Simulation summary

Crystal, System, Theory, Remark, Result
the Ta vacancy on Si-terminated CuAl2-type Ta2Si(211), ideal cut, r2SCAN, "not checked against measurements; may include the magnetism of the slab's underside; uses lower magnetic states in which it wasn't relaxed; another, rearranged cut of this plane is lower; this ideal face wouldn't be stable in equilibrium", Vineyard attempt frequency (along [-111]) 28 THz; magnitude of the saddle's imaginary frequency (along [-111]) 2.2 THz
the Ru vacancy on Ru/Si-terminated CsCl-type RuSi(211), ideal cut, r2SCAN, not checked against measurements; may include the magnetism of the slab's underside; uses lower magnetic states in which it wasn't relaxed; this ideal face wouldn't be stable in equilibrium, Vineyard attempt frequency (along [01-1]) 6.9 THz; magnitude of the saddle's imaginary frequency (along [01-1]) 2.5 THz
Al vacancy on the Al/Ni-terminated (110) surface of CsCl-type NiAl, ideal cut, r2SCAN, not checked against measurements, Vineyard attempt frequency (across [001]) 82 THz; magnitude of the saddle's imaginary frequency (across [001]) 2.5 THz
Al vacancy on Al/Au-terminated fluorite AuAl2(110), ideal cut, r2SCAN, not checked against measurements; this ideal face wouldn't be stable in equilibrium, Vineyard attempt frequency (across [-110]) 6.0 THz; magnitude of the saddle's imaginary frequency (across [-110]) 1.8 THz
Si vacancy on Ni-terminated δ-Ni2Si(100), "ideal cut, lowest-energy termination", r2SCAN, not checked against measurements; its lowest form is Ni vacancy plus Ni on Si's site; a lower path may exist; uses lower magnetic states in which it wasn't relaxed, Vineyard attempt frequency (along [010]) 13 THz; magnitude of the saddle's imaginary frequency (along [010]) 2.7 THz
the Al vacancy on Al-terminated D023 Al3Zr(112), "ideal cut, lowest-energy termination", r2SCAN, not checked against measurements; may include the magnetism of the slab's underside, Vineyard attempt frequency (along [-110]) 5.7 THz; magnitude of the saddle's imaginary frequency (along [-110]) 2.0 THz
single titanium atom adsorbed on the Si/Ti-terminated (010) face of TiSi in the FeB structure, ideal cut, r2SCAN, not checked against measurements; its lowest form is Ti on Si's site plus Si adatom; may not be converged with the cell's size; uses lower magnetic states in which it wasn't relaxed; this ideal face wouldn't be stable in equilibrium, Vineyard attempt frequency (along [001]) 76 THz; magnitude of the saddle's imaginary frequency (along [001]) 2.2 THz
the Pd adatom on Pd-terminated Fe2P-type Pd2Si(11-20), "ideal cut, lowest-energy termination", r2SCAN, "not checked against measurements; the vibrations may not be converged with the k-points; a lower path may exist; this ideal face wouldn't be stable in equilibrium; the crystal distorts easily, so it may depend on the cell; may be far off, as the crystal is nearly unstable; an unusually small prefactor, for which the harmonic approximation is untested", Vineyard attempt frequency (across [001]) 0.041 THz
Al adatom on Al-terminated θ-CuAl2(211), "ideal cut, lowest-energy termination", r2SCAN, not checked against measurements; this ideal face wouldn't be stable in equilibrium, Vineyard attempt frequency (across [-111]) 68 THz; magnitude of the saddle's imaginary frequency (across [-111]) 1.3 THz
Ni vacancy on MnP-structured NiSi(011) with Si termination, "ideal cut, lowest-energy termination", r2SCAN, not checked against measurements; a lower path may exist; may not be converged with the cell's size, Vineyard attempt frequency (across [100]) 7.9 THz; magnitude of the saddle's imaginary frequency (across [100]) 2.9 THz
Ru vacancy on CsCl-structured RuAl(100) with Al termination, "ideal cut, lowest-energy termination", r2SCAN, not checked against measurements; uses lower magnetic states in which it wasn't relaxed, Vineyard attempt frequency 24 THz; magnitude of the saddle's imaginary frequency 2.9 THz
the Ca adatom on Ca/Si-terminated CrB-type CaSi(001), ideal cut, r2SCAN, not checked against measurements; uses lower magnetic states in which it wasn't relaxed; this ideal face wouldn't be stable in equilibrium, Vineyard attempt frequency (along [100]) 3.8 THz; magnitude of the saddle's imaginary frequency (along [100]) 1.2 THz
the Rh adatom on Si-terminated MnP-type RhSi(011), "ideal cut, lowest-energy termination", r2SCAN, not checked against measurements; may include the magnetism of the slab's underside; uses lower magnetic states in which it wasn't relaxed, Vineyard attempt frequency (along [100]) 3.4 THz; magnitude of the saddle's imaginary frequency (along [100]) 2.5 THz
Al vacancy on Al/Y-terminated D019 Al3Y(10-10), "ideal cut, lowest-energy termination", r2SCAN, "not checked against measurements; a lower path may exist; an unusually large prefactor, for which the harmonic approximation is untested", Vineyard attempt frequency (across [001]) 2100 THz
titanium adatom on the silicon/titanium-terminated (001) face of C49-type TiSi2, ideal cut, r2SCAN, not checked against measurements; its lowest form is Ti on Si's site plus Si adatom; a lower path may exist; uses lower magnetic states in which it wasn't relaxed; this ideal face wouldn't be stable in equilibrium, Vineyard attempt frequency (across [100]) 140 THz; magnitude of the saddle's imaginary frequency (across [100]) 2.7 THz
the Si adatom on Rh-terminated Pnma Rh2Si(100), "ideal cut, lowest-energy termination", r2SCAN, not checked against measurements, Vineyard attempt frequency (along [010]) 41 THz; magnitude of the saddle's imaginary frequency (along [010]) 2.5 THz
Pt adatom on Al-terminated fluorite PtAl2(111), "ideal cut, lowest-energy termination", r2SCAN, not checked against measurements; a lower form of the defect may exist, Vineyard attempt frequency 12 THz; magnitude of the saddle's imaginary frequency 0.9 THz
Os vacancy on the Os/Si-terminated (110) surface of CsCl-type OsSi, ideal cut, r2SCAN, not checked against measurements; uses lower magnetic states in which it wasn't relaxed; this ideal face wouldn't be stable in equilibrium, Vineyard attempt frequency (along [001]) 1.1 THz; magnitude of the saddle's imaginary frequency (along [001]) 1.6 THz
Al vacancy on Al-terminated L12 Al3Lu(110), "ideal cut, lowest-energy termination", r2SCAN, not checked against measurements; this ideal face wouldn't be stable in equilibrium, Vineyard attempt frequency (along [001]) 5.1 THz; magnitude of the saddle's imaginary frequency (along [001]) 1.3 THz
Co adatom on Si-terminated fluorite CoSi2(111), "ideal cut, lowest-energy termination", r2SCAN, not checked against measurements; the vibrations may not be converged with the k-points; a lower form of the defect may exist; the vibrations' electronic state is unsure; this ideal face wouldn't be stable in equilibrium, Vineyard attempt frequency 1.4 THz
"Pt adatom on Pt2Si(110) (I4/mmm, Si termination)", "ideal cut, lowest-energy termination", r2SCAN, not checked against measurements, Vineyard attempt frequency (across [-110]) 4.3 THz; magnitude of the saddle's imaginary frequency (across [-110]) 0.9 THz
adatom of tungsten on (310)-oriented b.c.c. tungsten, ideal cut, r2SCAN, not checked against measurements, Vineyard attempt frequency (along [001]) 3.1 THz; magnitude of the saddle's imaginary frequency (along [001]) 1.5 THz
single silicon atom adsorbed on the Si/Ta-terminated (11-20) facet of TaSi2 in the C40 structure, "ideal cut, lowest-energy termination", r2SCAN, not checked against measurements; this ideal face wouldn't be stable in equilibrium, Vineyard attempt frequency (across [001]) 140 THz; magnitude of the saddle's imaginary frequency (across [001]) 3.8 THz
the Al vacancy on Al-terminated D022 Al3Hf(101), "ideal cut, lowest-energy termination", r2SCAN, not checked against measurements, Vineyard attempt frequency (across [010]) 5.5 THz; magnitude of the saddle's imaginary frequency (across [010]) 1.6 THz